Computed values

Q: What does ωB97M-V/C-PCM//B3LYP-D4 with no outer waters and a literature proton hydration energy give for the dissociation of [Cr(C2H8NO)(OH)(H2O)4]³⁺ in water into [Cr(C2H6NO)(H2O)4]²⁺, H2O and H⁺ (ligand, in any protonation state: ethanolamine) (remark: the same calculation in ωB97M-V/SMD missed its lab check)?
A: The pKa (25 °C) is -8.2.